DFT results

1. nitrogen on oxygen's site with extra hydrogen near the interface of amorphous SiO2 on amorphous InGaZnO4, model 2, depth in a-SiO2 = 1.8 Å, relative to interface 1: HSE06 (remark: one site in one model; the passivant doesn't stay bonded at the defect) total spin magnetic moment (q = +3) 1 μ_B, largest local magnetic moment by Hirshfeld analysis, on N, charge state +3 0.58 μ_B
2. regular near-interface C-C bond in SiO2/polar-face 4H-SiC (model 4), 1.1 Å into the 4H-SiC from interface 1, the Si face, (0001), of 4H-SiC against SiO2, at a site bonded to 1 C + 3 Si: HSE06 (remark: one site in one model) total spin magnetic moment (q = -2) 0.00 μ_B, d(C–C), shortest across the vacancy in the -2 charge state 1.59 Å